DFT results

harmonic transition-state theory on optB88-vdW//rev-vdW-DF2 predicts that the reaction Ir(C2H4)2(Cp)* → Ir(C2H4)(Cp)* + C2H4* on Ir(211) precovered with 7.7 NH per nm² (lateral cell area: 1.82 nm²) (remark: the same calculation in rev-vdW-DF2 missed its lab check on clean surfaces' barriers; an adsorbate's ring lies on the surface, and has nearly left its metal; the barrier may be too high, as the path starts above the reactants' lowest state; DFT didn't follow the whole path; may be too fast, as any rise to the separated fragments isn't counted) has a log10 of the forward rate coefficient in s⁻¹ at 200 °C of 10.4, a log10 of the forward rate coefficient in s⁻¹ at 300 °C of 10.9 and a log10 of the forward rate coefficient in s⁻¹ at 400 °C of 11.2. harmonic transition-state theory on optB88-vdW//rev-vdW-DF2 predicts that the reaction Rh(MeCp)* → Rh(cyclo[C(CH2)CHCHCHCH])* + H* on Rh(100) (remark: the same calculation in rev-vdW-DF2 missed its lab check on barriers; a ligand is bound by another atom than usual; an adsorbate's ring lies on the surface, and has nearly left its metal; the barrier may be too low, as DFT didn't follow the whole path) has a log10 of the forward rate coefficient in s⁻¹ at 200 °C of 8.4, a log10 of the forward rate coefficient in s⁻¹ at 300 °C of 9.2 and a log10 of the forward rate coefficient in s⁻¹ at 400 °C of 9.8. harmonic transition-state theory on rev-vdW-DF2 gives the dissociation of adsorbed N2H4 into NH2NH* and H* on Ru(10-15) bearing 1.2 2,3-dimethyl-1,3-butadiene per nm² (1.69 nm² cell, dmbd: 2,3-dimethylbutadiene) (remark: this method missed its lab check on clean surfaces' barriers) a log10 of the forward rate coefficient in s⁻¹ at 200 °C of 8.7, a log10 of the forward rate coefficient in s⁻¹ at 300 °C of 9.5, a log10 of the forward rate coefficient in s⁻¹ at 400 °C of 10.1 and a 300 °C reverse rate constant per site at unit coverages, log10(k/s⁻¹) of 4.0. harmonic transition-state theory on r2SCAN+rVV10//rev-vdW-DF2 gives cleavage of hydrogen from surface-bound CH3CH(CH3)CH3, with CH3C(CH3)CH3 and H both staying adsorbed, on NiAl(100) terminated by aluminum (remark: the same calculation in rev-vdW-DF2 missed its lab check on barriers) a log10 of the forward rate coefficient in s⁻¹ at 200 °C of -0.2, a log10 of the forward rate coefficient in s⁻¹ at 300 °C of 1.9, a log10 of the forward rate coefficient in s⁻¹ at 400 °C of 3.5, a 300 °C reverse rate constant per site at unit coverages, log10(k/s⁻¹) of -2.0 and a log₁₀ of the surface reaction probability per collision from the gas phase at 300 °C of -10.0. harmonic transition-state theory on optB88-vdW//rev-vdW-DF2 predicts that MoO2F2(ads) → MoO2F(ads) + F(ads) on Mo(110) at a Zn precoverage of 14.3 nm⁻² (lateral cell area: 1.12 nm²) (remark: the same calculation in rev-vdW-DF2 missed its lab check on clean surfaces' barriers; may be too fast, as any rise to the separated fragments isn't counted) has a log10 of the forward rate coefficient in s⁻¹ at 200 °C of 7.9, a log10 of the forward rate coefficient in s⁻¹ at 300 °C of 8.9, a log10 of the forward rate coefficient in s⁻¹ at 400 °C of 9.6 and a log₁₀ of the surface reaction probability per collision from the gas phase at 300 °C of 0.0. harmonic transition-state theory on rev-vdW-DF2 predicts that the reaction MoBr4* + SiH3* → MoBr3* + SiH3Br* on Si-terminated hexagonal MoSi2(10-11) (remark: this method missed its lab check on barriers; the surface itself rearranges; the path's real top is probably higher; only an estimate, as no saddle converged; further bonds break past the saddle) has a log₁₀(k_1/s⁻¹), forward step, per site with θ = 1 for each adsorbed reactant, T = 200 °C of 4.5, a log₁₀(k_1/s⁻¹), forward step, per site with θ = 1 for each adsorbed reactant, T = 300 °C of 6.0, a log₁₀(k_1/s⁻¹), forward step, per site with θ = 1 for each adsorbed reactant, T = 400 °C of 7.0 and a 300 °C reverse rate constant per site at unit coverages, log10(k/s⁻¹) of 9.9. harmonic transition-state theory on optB88-vdW//rev-vdW-DF2 predicts that the reaction ScI* → Sc* + I* on Sc/Si-terminated ScSi(010) (axes c < a < b) (remark: the same calculation in rev-vdW-DF2 missed its lab check on barriers) has a log10 of the forward rate coefficient in s⁻¹ at 200 °C of 6.1, a log10 of the forward rate coefficient in s⁻¹ at 300 °C of 7.2, a log10 of the forward rate coefficient in s⁻¹ at 400 °C of 7.9 and a 300 °C reverse rate constant per site at unit coverages, log10(k/s⁻¹) of 10.2. harmonic transition-state theory on optB88-vdW//rev-vdW-DF2 predicts that the reaction Cu(iPr-amd)* → Cu(CH3CH(CH2)NC(CH3)NCH(CH3)CH3)* + H* on Al-terminated θ-CuAl2(001) precovered with 5.5 C2H5 per nm² (1.83 nm² cell, iPr-amd: N,N'-diisopropylacetamidinate) (remark: the same calculation in rev-vdW-DF2 missed its lab check on clean surfaces' barriers; the surface itself rearranges; the layer rearranges into a higher form than its reference, and a lower one may exist; an adsorbed state may be short-lived; may be too fast, as any rise to the separated fragments isn't counted) has a log10 of the forward rate coefficient in s⁻¹ at 200 °C of -6.8, a log10 of the forward rate coefficient in s⁻¹ at 300 °C of -3.4 and a log10 of the forward rate coefficient in s⁻¹ at 400 °C of -1.0. harmonic transition-state theory on optB88-vdW//rev-vdW-DF2 predicts that the dissociation of adsorbed SiH3Cl into adsorbed SiH2Cl and H on the Co-covered, Si-terminated CoSi2(111) surface (5.4 Co nm⁻²) (lateral cell area: 1.12 nm²) (remark: the same calculation in rev-vdW-DF2 missed its lab check on clean surfaces' barriers; an adsorbed state may be short-lived; it may split as it lands; DFT didn't follow the whole path) has a log10 of the forward rate coefficient in s⁻¹ at 200 °C of 12.9, a log10 of the forward rate coefficient in s⁻¹ at 300 °C of 12.9 and a log10 of the forward rate coefficient in s⁻¹ at 400 °C of 12.9. harmonic transition-state theory on RPBE//rev-vdW-DF2 gives *CHCHC → *CHC + *CH on the Si-terminated (110) facet of Mo5Si3 a log10 of the forward rate coefficient in s⁻¹ at 200 °C of 5.0, a log10 of the forward rate coefficient in s⁻¹ at 300 °C of 6.4, a log10 of the forward rate coefficient in s⁻¹ at 400 °C of 7.5 and a 300 °C reverse rate constant per site at unit coverages, log10(k/s⁻¹) of 5.9.